Calculated properties

Crystal & Symmetry & System & Theory & Result \\
\hline
Mn2Ir & Cmcm & (131) surface & r²SCAN & adsorption energy of O by r2SCAN -1.24 eV; adsorption energy of CO by r2SCAN -2.14 eV; adsorption energy of O less that of CO by r2SCAN 0.90 eV \\
NdTaO$_4$ (neodymium tantalate) & P2/c & - & HSE06 & formation energy -3.3 eV/atom \\
AuSbSO$_2$F$_6$ & P2$_1$/c & - & r²SCAN & net magnetic moment 0.0 μB/atom \\
TbWO4Br & P-1 & - & r²SCAN & volume 18 Å³/atom \\
BeZn7In8P8S8 & P1 & - & HSE06 & net magnetic moment 0.0 μB/atom \\
Au$_2$GeSe$_2$S & Cmc2$_1$ & - & HSE06+D3 & volume 23 Å³/atom \\
Mg2MnPd6 & P42/mnm & (001) surface & r²SCAN & work function 4.3 eV \\
Sc2MoO6 & P42/mnm & - & derived from HSE06, and from the study of self-trapping (r2SCAN, with the carrier's self-interaction removed), with any spin-orbit correction & computed band gap, with any spin-orbit shift, less the depth of the self-trapped electron's level 1.86 eV \\
MgAg$_6$Al & P4/mmm & - & r²SCAN & formation energy -0.1 eV/atom \\
ZrMnGe & Pnma & - & r²SCAN & largest atomic moment 3.47 μB; magnetisation 0.00 T; size of the spin polarisation at Fermi level 0.00 %; lead of parallel spins over the best other order -47 meV per magnetic atom \\
Hf2C & R-3m & (10-14) surface & r²SCAN & work function 3.7 eV \\
TiSn$_2$O$_6$ & P4$_2$/mnm & - & DD-r2SCANH with spin-orbit coupling & computed band gap 4.2 eV \\
Ba$_2$Bi$_2$O$_5$ & P2$_1$/c & - & r2SCAN+rVV10 & density-of-states mass of the electrons 0.59 mₑ; density-of-states mass of the holes 1.63 mₑ; electrons' least distance to the next band, among the states near their edge 1.03 eV; electron mass in the lightest direction 0.42 mₑ; electron mass in the heaviest direction 0.73 mₑ; distance from the electrons' edge to the other spin's 0.00 eV \\
SiAs4Te8 & F-43m & - & r2SCAN+rVV10 & shear modulus 9 GPa; Young's modulus 26 GPa \\
Rb$_2$AlF$_5$ (rubidium pentafluoroaluminate) & P4/mmm & - & HSE06 & computed band gap 8.3 eV \\
Sc2MnNi3 & P63/mmc & (10-10) surface & the study of adsorption in BEEF-vdW (on RPBE's structures) & spread of the adsorption energy of OH over BEEF-vdW's ensemble 0.29 eV; spread of the adsorption energy of Cl over BEEF-vdW's ensemble 0.18 eV; spread of the adsorption energy of Cl less that of OH over BEEF-vdW's ensemble 0.15 eV \\